Calculated properties

We ran DFT-PBEsol on Hf4Ru7As6 (space group Im-3m, no. 229) and found that its shear modulus is 94 GPa and its Young's modulus is 247 GPa.
When half-Heusler NbIrGe (space group F-43m, no. 216) is calculated with r2SCAN+rVV10, the shear modulus is 85 GPa and the Young's modulus is 225 GPa.